At the r2SCAN+rVV10 level, a sheet of PtCoSe4 shows a mean density of states in a window of roughly ±0.4 eV centred on EF of 0.697 states/eV per atom.

According to rVV10, the SnMgP(0001) surface in R-3m, No. 166 (film thickness 9.1 Å) has an ionization potential of 3.35 eV.